Simulation summary

Formula & Space group & System & Method & Remark & Result \\
\hline
rhombohedral SnSiSb2 & R3m & - & LDA & - & DOS near E_F (about ±0.2 eV) 0.200 states/eV per atom; average electron speed at the Fermi level 4.543 10⁵ m/s; C11 58.71 GPa; C12 13.27 GPa; C13 3.72 GPa; C33 21.29 GPa \\
Sr2MgIrO6 & Fm-3m & -1.2% biaxial strain in the (001) plane & PBE & not the ground state & DOS near E_F (about ±0.2 eV) 0.510 states/eV per atom; spin polarization near E_F 2.17 %; largest on-site spin moment 0.665 μ_B; E_strain 2.848 meV/atom; avg. in-plane stress (+ = tension) -3.189 GPa \\